DFT results

Ca2 Mn1 Pd3 Sb4 (space group P-4m2) / HSE / theoretical band gap Eg 0.00 eV
Nb2 Ni1 V3 (space group R-3m) / r²SCAN / theoretical band gap Eg 0.00 eV
Y4PdO7 (space group P-1) / HSE / theoretical band gap Eg 2.98 eV
Ag3Sb2F18 (space group P21/c) / HSE / theoretical band gap Eg 2.47 eV